First-principles data

When WNb$_4$Ta$_4$ in I4/mmm is calculated with r2SCAN, the principal EFG component V$_{zz}$ at the Ta site is 7.63 ×10²¹ V/m², the tantalum electric field gradient (EFG) asymmetry parameter is 0.71, the magnitude of the Ta quadrupole coupling constant is 585 MHz, the highest-frequency Ta NQR line is 119 MHz, the principal EFG component V$_{zz}$ at the Nb site is -0.96 ×10²¹ V/m² and the niobium electric field gradient (EFG) asymmetry parameter is 0.39.

We ran r2SCAN on Al$_4$Pt$_3$PdCa$_2$ in P$\bar{4}$m2 and found that its principal EFG component V$_{zz}$ at the Ca site is 1.12 ×10²¹ V/m², its calcium electric field gradient (EFG) asymmetry parameter is 0.32, its magnitude of the Ca quadrupole coupling constant is 1.11 MHz, its highest-frequency Ca NQR line is 0.234 MHz, its principal EFG component V$_{zz}$ at the Pd site is 9.94 ×10²¹ V/m² and its palladium electric field gradient (EFG) asymmetry parameter is 0.00.

When Tl$_4$Sr$_9$H in I4/m is calculated with r2SCAN, the principal EFG component V$_{zz}$ at the Tl site is -20.4 ×10²¹ V/m², the thallium electric field gradient (EFG) asymmetry parameter is 1 and the principal EFG component V$_{zz}$ at the H site is 0.01 ×10²¹ V/m².

We ran r2SCAN on AlRhHf$_4$ in I422 and found that its principal EFG component V$_{zz}$ at the Hf site is 14.9 ×10²¹ V/m², its hafnium electric field gradient (EFG) asymmetry parameter is 0.77, its magnitude of the Hf quadrupole coupling constant is 1218 MHz, its highest-frequency Hf NQR line is 245 MHz, its principal EFG component V$_{zz}$ at the Rh site is -3.91 ×10²¹ V/m² and its rhodium electric field gradient (EFG) asymmetry parameter is 0.00.

When Ga$_4$Mn$_2$Y in I4/mmm is calculated with r2SCAN, the principal EFG component V$_{zz}$ at the Y site is 5.58 ×10²¹ V/m², the yttrium electric field gradient (EFG) asymmetry parameter is 0.00, the principal EFG component V$_{zz}$ at the Mn site is -6.70 ×10²¹ V/m², the manganese electric field gradient (EFG) asymmetry parameter is 0.00, the magnitude of the Mn quadrupole coupling constant is 53.4 MHz and the highest-frequency Mn NQR line is 16.0 MHz.

When Ni$_9$ZrY$_2$ in R$\bar{3}$m is calculated with r2SCAN, the principal EFG component V$_{zz}$ at the Y site is -1.14 ×10²¹ V/m², the yttrium electric field gradient (EFG) asymmetry parameter is 0.00, the principal EFG component V$_{zz}$ at the Zr site is 8.20 ×10²¹ V/m², the zirconium electric field gradient (EFG) asymmetry parameter is 0.00, the magnitude of the Zr quadrupole coupling constant is 34.9 MHz and the highest-frequency Zr NQR line is 10.5 MHz.

We ran r²SCAN+rVV10 on Sn$_2$InYBr$_8$ in P2/m and found that its principal EFG component V$_{zz}$ at the Sn site is -4.14 ×10²¹ V/m² and its tin electric field gradient (EFG) asymmetry parameter is 0.30.

We ran r2SCAN on AuRhMg$_3$ in Cmcm and found that its principal EFG component V$_{zz}$ at the Rh site is -2.42 ×10²¹ V/m² and its rhodium electric field gradient (EFG) asymmetry parameter is 0.16.

When Sn$_2$Sc$_6$CO in Fm$\bar{3}$m is calculated with r2SCAN, the principal EFG component V$_{zz}$ at the O site is 0.00 ×10²¹ V/m².

When CuRh$_2$Mg$_3$YGd$_2$ in Amm2 is calculated with r2SCAN, the principal EFG component V$_{zz}$ at the Gd site is 6.17 ×10²¹ V/m², the gadolinium electric field gradient (EFG) asymmetry parameter is 0.71, the magnitude of the Gd quadrupole coupling constant is 190 MHz, the highest-frequency Gd NQR line is 102 MHz, the principal EFG component V$_{zz}$ at the Y site is 3.92 ×10²¹ V/m² and the yttrium electric field gradient (EFG) asymmetry parameter is 0.71.

We ran r2SCAN on Na$_2$HoWO$_8$P in Ibca and found that its principal EFG component V$_{zz}$ at the Na site is -1.63 ×10²¹ V/m², its sodium electric field gradient (EFG) asymmetry parameter is 0.44, its magnitude of the Na quadrupole coupling constant is 4.09 MHz, its highest-frequency Na NQR line is 2.11 MHz, its principal EFG component V$_{zz}$ at the W site is -11.1 ×10²¹ V/m² and its tungsten electric field gradient (EFG) asymmetry parameter is 0.77.

When AcCa$_2$LiSe$_4$ in P2/m is calculated with r²SCAN+rVV10, the principal EFG component V$_{zz}$ at the Li site is 0.023 ×10²¹ V/m², the lithium electric field gradient (EFG) asymmetry parameter is 0.09, the magnitude of the Li quadrupole coupling constant is 0.022 MHz, the highest-frequency Li NQR line is 0.011 MHz, the principal EFG component V$_{zz}$ at the Ac site is -10.9 ×10²¹ V/m² and the actinium electric field gradient (EFG) asymmetry parameter is 0.21.

When Pb3(B3O7)(NO3) in Pnma is calculated with r2SCAN, the principal EFG component V$_{zz}$ at the N site is -0.53 ×10²¹ V/m², the nitrogen electric field gradient (EFG) asymmetry parameter is 0.57, the magnitude of the N quadrupole coupling constant is 0.260 MHz and the highest-frequency N NQR line is 0.232 MHz.

We ran r2SCAN on Be$_{17}$Zr$_2$ in R$\bar{3}$m and found that its principal EFG component V$_{zz}$ at the Zr site is -1.69 ×10²¹ V/m², its zirconium electric field gradient (EFG) asymmetry parameter is 0.00, its magnitude of the Zr quadrupole coupling constant is 7.19 MHz and its highest-frequency Zr NQR line is 2.16 MHz.

When BaLaMg2Rh in P4/mmm is calculated with r2SCAN, the principal EFG component V$_{zz}$ at the Rh site is 20.4 ×10²¹ V/m² and the rhodium electric field gradient (EFG) asymmetry parameter is 0.00.

When SrAuScSe3 in P21/m is calculated with r2SCAN, the principal EFG component V$_{zz}$ at the Sr site is 2.64 ×10²¹ V/m², the strontium electric field gradient (EFG) asymmetry parameter is 0.27, the magnitude of the Sr quadrupole coupling constant is 19.5 MHz, the highest-frequency Sr NQR line is 3.23 MHz, the principal EFG component V$_{zz}$ at the Sc site is -1.29 ×10²¹ V/m² and the scandium electric field gradient (EFG) asymmetry parameter is 0.73.

We ran r²SCAN+rVV10 on CdCa$_2$Sb$_2$ in Cmc2$_1$ and found that its principal EFG component V$_{zz}$ at the Cd site is 5.30 ×10²¹ V/m² and its cadmium electric field gradient (EFG) asymmetry parameter is 0.44.

We ran r2SCAN on Rh$_2$PuSi$_2$ in I4/mmm and found that its principal EFG component V$_{zz}$ at the Rh site is -1.30 ×10²¹ V/m², its rhodium electric field gradient (EFG) asymmetry parameter is 0.00, its principal EFG component V$_{zz}$ at the Si site is 1.10 ×10²¹ V/m² and its silicon electric field gradient (EFG) asymmetry parameter is 0.00.

When Pd$_9$Ti$_2$Ca in P4/mmm is calculated with r2SCAN, the principal EFG component V$_{zz}$ at the Ca site is 0.31 ×10²¹ V/m², the calcium electric field gradient (EFG) asymmetry parameter is 0.00, the magnitude of the Ca quadrupole coupling constant is 0.303 MHz, the highest-frequency Ca NQR line is 0.065 MHz, the principal EFG component V$_{zz}$ at the Ti site is -0.16 ×10²¹ V/m² and the titanium electric field gradient (EFG) asymmetry parameter is 0.00.

When SrCrTiP$_3$O$_{12}$ in R3c is calculated with r²SCAN+U, the principal EFG component V$_{zz}$ at the P site is -1.59 ×10²¹ V/m² and the phosphorus electric field gradient (EFG) asymmetry parameter is 0.80.

When Zn$_2$Ti$_3$ in I4/mmm is calculated with r2SCAN, the principal EFG component V$_{zz}$ at the Zn site is -3.29 ×10²¹ V/m², the zinc electric field gradient (EFG) asymmetry parameter is 0.00, the magnitude of the Zn quadrupole coupling constant is 9.69 MHz and the highest-frequency Zn NQR line is 2.91 MHz.

We ran r²SCAN+rVV10 on Ba$_6$As$_3$S in P2$_1$/c and found that its principal EFG component V$_{zz}$ at the S site is -1.44 ×10²¹ V/m², its sulfur electric field gradient (EFG) asymmetry parameter is 0.90, its magnitude of the S quadrupole coupling constant is 2.42 MHz and its highest-frequency S NQR line is 1.37 MHz.

When Co2RuZnN in P4/mmm is calculated with r2SCAN, the principal EFG component V$_{zz}$ at the N site is -0.70 ×10²¹ V/m², the nitrogen electric field gradient (EFG) asymmetry parameter is 0.00, the magnitude of the N quadrupole coupling constant is 0.346 MHz and the highest-frequency N NQR line is 0.260 MHz.

We ran r2SCAN on Al$_4$TaTi$_5$ in P4/mmm and found that its principal EFG component V$_{zz}$ at the Ta site is 11.4 ×10²¹ V/m², its tantalum electric field gradient (EFG) asymmetry parameter is 0.00, its magnitude of the Ta quadrupole coupling constant is 874 MHz and its highest-frequency Ta NQR line is 187 MHz.